First-principles data

Q: What does B2GP-PLYP-D3(BJ)//ωB97X-D3(BJ) give for the gas-phase dissociative ionization e⁻ + IrMeCl3 → IrMeCl2⁺ + Cl + 2 e⁻ (remark: not checked against measurements; a ground state's spin is unsure)?
A: The thermodynamic threshold energy at 0 K is 11.72 eV.

Q: What does PBE0-D3(BJ)//ωB97X-D3(BJ) give for the gas-phase dissociative ionization e⁻ + AsCl2(NCO) → AsCl(NCO) + Cl⁺ + 2 e⁻ (remark: not checked against measurements)?
A: The thermodynamic threshold energy at 0 K is 16.15 eV.

Q: What does r2SCAN-D4//ωB97X-D3(BJ) give for the dissociative attachment process e + FeI2 → I⁻ + FeI in the gas phase (remark: not checked against measurements; a ground state's spin is unsure)?
A: The thermodynamic threshold energy at 0 K is 0.44 eV.

Task: estimate the r2SCAN-D4//ωB97X-D3(BJ) result for the dissociative attachment process e + TeO(OH)2 → O + Te(OH)2⁻ in the gas phase (remark: not checked against measurements).
Answer: thermodynamic threshold energy at 0 K 3.18 eV

Q: What does ωB97M-V//ωB97X-D3(BJ) give for the gas-phase dissociative ionization e⁻ + Rh(acac)(CO) → Rh(acac) + CO⁺ + 2 e⁻ (acac: acetylacetonato) (remark: not checked against measurements; a ground state's spin is unsure; spin-contaminated)?
A: The thermodynamic threshold energy at 0 K is 16.22 eV.

Q: What does CCSD(T)//ωB97X-D3(BJ) give for the gas-phase dissociative electron attachment e⁻ + HCOOH → HOCO + H⁻ (parent molecule: formic acid) (remark: not checked against measurements)?
A: The thermodynamic threshold energy at 0 K is 3.53 eV.

Q: What does B2GP-PLYP-D3(BJ)//ωB97X-D3(BJ) give for the gas-phase dissociative ionization e⁻ + WCl5(AsH3) → WCl4(AsH3) + Cl⁺ + 2 e⁻ (remark: not checked against measurements)?
A: The thermodynamic threshold energy at 0 K is 15.66 eV.

Task: estimate the PBE0-D3(BJ)//ωB97X-D3(BJ) result for the gas-phase dissociative electron attachment e⁻ + WO(NMe2) → WO⁻ + NMe2 (remark: not checked against measurements).
Answer: thermodynamic threshold energy at 0 K 2.65 eV

Task: estimate the B2GP-PLYP-D3(BJ)//ωB97X-D3(BJ) result for the gas-phase dissociative electron attachment e⁻ + PO(OMe)2 → PO(OMe) + OCH3⁻ (remark: not checked against measurements).
Answer: thermodynamic threshold energy at 0 K 0.37 eV

Q: What does PBE0-D3(BJ)//ωB97X-D3(BJ) give for the reaction NbO(NH2)3(g) + e⁻ → NbO(NH2)2⁻(g) + NH2(g) (remark: not checked against measurements; a structure keeps a stray imaginary mode)?
A: The thermodynamic threshold energy at 0 K is 3.44 eV.

Q: What does CCSD(T)//ωB97X-D3(BJ) give for the gas-phase dissociative ionization e⁻ + SF2Cl → SFCl⁺ + F + 2 e⁻ (remark: not checked against measurements)?
A: The thermodynamic threshold energy at 0 K is 11.71 eV.

Q: What does PBE0-D3(BJ)//ωB97X-D3(BJ) give for dissociative ionization of gas-phase Ru(O)H by electron impact to give RuO⁺ + H + 2e⁻ (remark: not checked against measurements; a ground state's spin is unsure)?
A: The thermodynamic threshold energy at 0 K is 11.48 eV.